Simulation summary

When a (110)-oriented slab of Co2GaAl (~8 Å thick, outermost Al replaced by In) is calculated with HSE06 (remark: doubtful), the density of states within about 0.2 eV of the Fermi level is 0.314 states/eV per atom.